| Crystal | Symmetry | Case | Functional | Remark | Result |
|---|---|---|---|---|---|
| CH adsorbed on Ru(0001) precovered with 11.8 O per nm² | - | 1.02 nm² cell | RPBE//rev-vdW-DF2 | the same calculation in rev-vdW-DF2 missed its lab check on clean surfaces | E_form using CH4 gas and H2 gas as references 1.68 eV; E_ads − E_ads(clean surface), positive if weaker 0.81 eV |
| isolated neutral Zn–Ta atom pair | - | lowest state identified, spin-unrestricted SCF | scalar-relativistic r²SCAN | - | ⟨S^2⟩ at 0.35 Å separation 3.76; ⟨S^2⟩ at 0.4 Å separation 0.76; ⟨S^2⟩ at 0.45 Å separation 0.75; ⟨S^2⟩ at 0.5 Å separation 0.76; ⟨S^2⟩ at 0.6 Å separation 3.76; ⟨S^2⟩ at 0.7 Å separation 3.76 |
| α-quartz silica | - | Al-N pair (AlSi–NO), charge +1, spin 1/2, about C1 symmetry, nucleus: Al with 3 O at 1.66 to 1.95 Å and 1 N at 1.92 Å, part of the defect, 1.92 Å from the atom with the most spin | DD-PBE0 on HSE06 geometries | - | ²⁷Al quadrupolar coupling constant -18.4 MHz; integrated spin magnetization in the atom's Voronoi volume -0.003 electrons |
| formation of Rh* and Cl* from RhCl* on the Rh(211) surface with O preadsorbed at an areal density of 7.5 nm⁻² | - | lateral cell area: 1.07 nm² | r²SCAN+rVV10//rev-vdW-DF2 | this method puts whole depositions too far uphill; the layer rearranges into a higher form than its reference, and a lower one may exist; the slab's lower magnetic state isn't used | surface reaction energy ΔE, each adsorbate in its own cell 0.27 eV |
| a-In–Ga–Zn–O with cation ratio In:Ga:Zn = 2:1:3 | - | O atom (bonded to 1 In and 3 Zn; 3.98 Å from the defect) at interstitial H (charge -1; as H on metal; nearest metals Zn at 1.7 Å, In at 2.0 Å, Zn at 3.0 Å, In at 3.0 Å and Zn at 3.5 Å) | r2SCAN | such values missed their lab check; a learned potential made the glass; usually not the lowest form at this charge | ¹⁷O NMR quadrupolar coupling parameter C_Q 3.10 MHz; asymmetry parameter of the nuclear quadrupole interaction 0.51 |
| Ti in place of one N atom 0.8 Å below the N-terminated ε-TaN(10-11) surface | - | Ti relaxes off the site | rev-vdW-DF2 | this method missed its lab check on pure metals | substitution energy (Ti taken from solid Ti, N returned to gaseous NH3 minus 3/2 H2) 2.03 eV |
| the reaction Mo(PhEt)* → Mo* + PhEt* on Mo(110) precovered with 8.0 O per nm² | - | 1.12 nm² cell, PhEt: ethylbenzene | rev-vdW-DF2 | this method puts whole depositions too far uphill; the layer rearranges into a higher form than its reference, and a lower one may exist | surface reaction energy ΔE, each adsorbate in its own cell 0.29 eV |
| bixbyite indium(III) oxide | - | Li at the In position (LiIn), charge 0, on the In site with 6 O at 2.13 to 2.23 Å, atom: In with 5 O at 2.09 to 2.21 Å, 3.4 Å from the defect | HSE06 ΔSCF on r²SCAN geometries | such values missed their lab check, which had only other elements | ΔEB(In 3d) relative to the same site in the perfect lattice 0.16 eV; In 3d binding energy minus its site-averaged value in the defect-free lattice 0.17 eV |
| monoclinic hafnia | P2_1/c, monoclinic | Ru at the Hf position (RuHf), charge +2, spin 1, about C1 symmetry, nucleus: O with 1 Ru at 2.11 Å, 3 Hf at 2.21 to 2.29 Å and 2 O at 2.38 to 2.39 Å, 2.11 Å from the atom with the most spin | r²SCAN on HSE06 geometries | in a test radical the isotropic part was over 25% off the all-electron value | Fermi contact hyperfine coupling a_iso of ¹⁷O 1.55 MHz; uniaxial hyperfine constant b of the oxygen-17 nucleus (A∥ = a + 2b) 4.09 MHz |
| otherwise bare Si(001)-2×1 | - | band of the bend of SiH bonded to Ge and two Si (mixed with the motion of the slab's own bonds; the lower in wavenumber of 2 such; one mode per cell) at the reacting site after the step SiH2* → SiH* + H* (bridging neighbouring atoms of two dimers in one row (Si and Ge)), A_cell = 2.4 nm² | r²SCAN+rVV10 | not checked against measurements; this method's intensities are noisy on Si and Ge, and weak ones by twofold or more; the product may have lower forms | IR band intensity per simulation cell (electric field along the surface normal) 0.1 km/mol |
| the product complex of the gas-phase ligand exchange InF3 + AlI3 → InF2I + AlFI2 | - | singlet | ωB97X-D3(BJ) | - | Al-F bond distance (bond that forms during the reaction) 1.65 angstrom; Al-F MBO (bond formed on reaction) 1.14 |
| free-standing (101) slab of tetragonal (P42/nmc) Hf0.5Zr0.5O2 with 3 cation layers | - | 3.6 x 3.6 x 5.2 Å reference cell for hkl, interleaved Hf and Zr planes, top and bottom surfaces each with 4 H2O adsorbed per 45 Å² cell | LDA on r²SCAN+rVV10 geometries | not checked against measurements; it may have no barrier to the lower form; only metastable | energy measured from the monoclinic (P21/c) bulk and a reservoir of free H2O at 0 K -226.3 meV per cation |
| InGaZnO4 in the amorphous state | - | O atom (bonded to 2 Ga and 1 Zn; 3.06 Å from the defect) at interstitial H (charge -1; as H on metal; nearest metals Zn at 1.7 Å, Zn at 1.7 Å, In at 2.6 Å, Ga at 3.3 Å and Zn at 3.3 Å) | r2SCAN | such values missed their lab check; a learned potential made the glass; usually not the lowest form at this charge | ¹⁷O NMR quadrupolar coupling parameter C_Q 5.02 MHz; asymmetry parameter of the nuclear quadrupole interaction 0.72 |
| clean W(110) surface | - | O atom (bonded to C; one of 3 alike) of intact adsorbed Mo(CO)6, adsorbed at an areal density of 0.88/nm² | RPBE ΔSCF on r²SCAN+rVV10 geometries | not checked against measurements; at best metastable, as a reacted form is lower; a charge-transfer final state, so the main line may lie higher | O 1s XPS chemical shift (work function of the adsorbate-free surface added) from O bound to C in gas-phase molybdenum hexacarbonyl -2.14 eV |
| SiH(CH3)2_ads on cobalt (0001) | - | - | RPBE//rev-vdW-DF2 | the same calculation in rev-vdW-DF2 missed its lab check | energy of formation from CH4(g), SiH4(g) and H2(g) 0.10 eV |
| reaction 2 Rh(Me-amd)(CO)2(g) + 9 AlH3(N(CH3)3)(g) → Rh2Al9(s) + 2 CH3NC(CH3)NCH2(g) + 9 N(CH3)3(g) + 4 CO(g) + 29/2 H2(g) | - | Me-amd: N,N'-dimethylacetamidinate | rev-vdW-DF2 | this method missed its lab check, putting depositions too far uphill | reaction energy without zero-point or thermal corrections -0.36 eV; thermodynamic driving force as ΔG of reaction at 200 °C, each gas at 1 bar -12.27 eV; thermodynamic driving force as ΔG of reaction at 300 °C, each gas at 1 bar -14.52 eV; thermodynamic driving force as ΔG of reaction at 400 °C, each gas at 1 bar -16.78 eV |
| clean Cu(111) surface | - | reaction [C4H9S]* + HfCl4 → Cl* + [C4H9S]HfCl3 at a full inhibitor layer of butanethiol (bound by BuSH → C4H9S* + ½ H2; 6.1 per nm²), less one molecule per cell,, slab cell with a surface area of 1.48 nm² | r²SCAN+rVV10 | not checked against measurements; from a constrained structure, not a true saddle; the products lie above the transition state; the top may be a constrained point on the way into the layer | energy of the transition state with respect to the separated reactants 0.35 eV |
| an isolated pair of neutral Cl and Bi atoms | - | lowest electronic state found, relative to the separate atoms | scalar-relativistic Hartree-Fock | not checked against measurements | two-body interaction energy at 0.7 Å separation 701.3 eV; two-body interaction energy at 0.8 Å separation 430.4 eV; two-body interaction energy at 0.9 Å separation 274.3 eV |
| beta-gallium(III) oxide | C2/m, monoclinic | Rh at the Ga position (RhGa), charge 0, on the Ga site with 6 O at 1.94 to 2.07 Å, atom: Ga with 4 O at 1.83 to 1.87 Å, 3.4 Å from the defect | r2SCAN | - | net Bader charge on Ga in the ground state 1.91 e; Δq_Bader(Ga) relative to the pristine bulk 0.00 e |
| clean InP(110) surface | - | F atom (bonded to In of the surface) of reacted F2 (split into F (on P) and F (on In)), adsorbed at an areal density of 0.68/nm² | PBEsol ΔSCF on r²SCAN+rVV10 geometries | not checked against measurements; other products may be lower | ΔBE(F 1s) vs. F bonded to F in F2(g) -9.39 eV |
| zinc-blende Si0.5Ge0.5 | - | Tc at the Si position (TcSi), atomically ordered alloy, net magnetization 1 μB/cell (q = 0), 0 μB/cell (q = -1) | DD-r²SCAN | such values missed their lab check | classical (Franck-Condon) emission energy for radiative electron capture at charge 0 0.62 eV; Franck-Condon photoionization energy for electron release from charge -1 0.74 eV; classical (Franck-Condon) emission energy for radiative hole capture at charge -1 0.36 eV; vertical photoionisation energy for hole release from charge state 0 0.47 eV |
| N vacancy near the Si3N4/polar-Al0.25Ga0.75N interfaces | - | 0.8 Å into Al0.25Ga0.75N from interface 2, N-face Al0.25Ga0.75N (000-1) / Si3N4, mixed 3 Ga, 1 Si coordination | HSE06 | one site in one model; one charge is only metastable; this method missed its lab check; includes rebonding | ET,vert(-2→-1) − EV(Al0.25Ga0.75N) 3.10 eV; E(q = -1, geometry of q = -2) − E(q = -1, relaxed geometry) 1.14 eV; mass-weighted displacement ΔQ between charge states -1 and -2 6.9 amu^½ Å |
| a-In–Ga–Zn–O with cation ratio In:Ga:Zn = 2:1:1 | - | O atom (bonded to 1 In and 2 Ga; 2.87 Å from the defect) at an O vacancy (charge 0; the missing O was bonded to 1 In, 1 Ga and 1 Zn; nearest metals Ga at 1.5 Å, In at 1.7 Å, Zn at 2.0 Å, Ga at 3.1 Å and Zn at 3.5 Å) | LAK on r²SCAN geometries | such values missed their lab check; a learned potential made the glass | ¹⁷O NMR quadrupolar coupling parameter C_Q 5.32 MHz |
| Si-terminated hexagonal MoSi2(10-11) with one Mo atom 1.2 Å below the surface replaced by Al | - | Al shifts off the site during geometry optimization | BEEF-vdW on rescaled rev-vdW-DF2 geometries | the same calculation in rev-vdW-DF2 missed its lab check on pure metals | reaction energy ΔE for host + Al(s) → Al-substituted host + Mo(s) 1.62 eV; ΔE_seg (this site minus the equivalent site at 4.6 Å depth) -1.32 eV |
| brookite TiO2 with 2 Zn for Ti and 2 O vacancies in 8 formula units | - | lowest-energy configuration found, zero stress, space group P21 | r²SCAN+rVV10 | not checked against measurements; the brookite cell's phonons weren't tested | shortest cell length 5.225 angstrom; second-largest lattice parameter 5.552 angstrom; longest cell parameter 9.733 angstrom; unit-cell volume per formula unit (V/Z) 34.94 Å³; maximum ionic displacement relative to the ideal sites 1.30 angstrom |
| aqueous cleavage of the Si-Si bond of Si(BH3⁻)(SiH3)(OH)-SiH3 (a cluster model of silicon with boron) by HF | - | 3 more waters included explicitly, 1 mol dm⁻³ etchant, proceeds directly with no adduct | ωB97M-V/SMD//B3LYP-D4 | this method missed its lab check | Gibbs energy change ΔG for forming the prereaction complex from the separated reactants at 25 °C 18.2 kJ mol⁻¹; Gibbs energy of the first transition state relative to the separated reactants (Si-F forms, Si-Si breaks and 2 H transfers, 25 °C) 97.2 kJ/mol; free energy at 25 °C of the bond-cleaved intermediate with a new group on the centre, relative to the isolated reactants 64.3 kJ mol⁻¹; relative Gibbs energy of the post-reaction complex (25 °C, separated reactants as zero) -97.4 kJ mol⁻¹ |
| S substituting for Co at the coincidence interface of Si-terminated CoSi2(111) with Si-terminated 3C-SiC(111) | - | most stable site, one solute atom per 1.10 nm², matched at 9:13 surface cells, rotated by 13.9°, SiC strained by 1.5% and 1.5% | r2SCAN | an idealized interface, with no sites tried inside the SiC | nearest Si neighbour distance from the S solute 2.33 angstrom; Bader charge of the S solute -1.40 e; V_Voronoi of the S solute 15.0 Å³ |
| Zr7As4 | C2/m, monoclinic | r2SCAN-relaxed structure, b < c < a | r²SCAN + Boltzmann transport with a constant mean free path | this method missed its lab check; the bands' parts of the mean Hall coefficient nearly cancel, so unequal scattering could change even its sign; so anisotropic that a polycrystal's value can lie far from the mean | 295 K Hall concentration (unsigned, from the mean Hall coefficient) 4.30 ×10²² cm⁻³; carrier Hall mobility normalised to a mean free path of 1 nm at 295 K 0.509 cm² V⁻¹ s⁻¹ |
| the gas-phase reaction Zn(nPr)Cl → ZnHCl + propene | - | - | transition-state theory on PBE0-D3(BJ) | not checked against measurements | log10 of the HPL rate constant k∞ in s⁻¹ at 200 °C -9.8; log10 of the HPL rate constant k∞ in s⁻¹ at 300 °C -5.7; log10 of the HPL rate constant k∞ in s⁻¹ at 400 °C -2.9 |
| isolated neutral F–Ge atom pair | - | pair energy minus the sum of the isolated-atom energies, lowest state found | scalar-relativistic CCSD(T) | not checked against measurements | two-body interaction energy at 0.45 Å separation 784.0 eV; two-body interaction energy at 0.5 Å separation 573.0 eV; two-body interaction energy at 0.6 Å separation 325.3 eV; two-body interaction energy at 0.7 Å separation 196.1 eV; two-body interaction energy at 0.8 Å separation 118.0 eV; two-body interaction energy at 0.9 Å separation 67.39 eV |
| F⁻-induced In–O bond scission in the In2O3 model cluster InF2(H2O)-OIn(OH)2(H2O) in water | - | 3 additional explicit waters, etchant concentration 1 mol/L, via initial coordination of the entering group to the metal | r²SCAN-D4/SMD//B3LYP-D4 | this method missed its lab check; the metal has fewer neighbors than in many solids, so may react far more easily than its film; the metal may hold too few waters; ωB97M-V's barriers on metals are below measured ones; forms with a further bridge, which can be much lower, were left out | Gibbs energy of activation at 25 °C taken as the largest increase from the reactants or any preceding minimum 51.7 kJ mol⁻¹; log10 of the per-bond transition state theory rate in s⁻¹ at 25 °C in 1 M etchant 3.7 |
| rock-salt ZnO doped with 75 at.% Mg (cation basis) | - | cell and ions relaxed to zero stress, single Mg36Zn12O48 SQS cell | PBEsol | the same calculation in r2SCAN+rVV10 missed its lab check | total energy difference with respect to the wurtzite phase -118.0 meV per formula unit |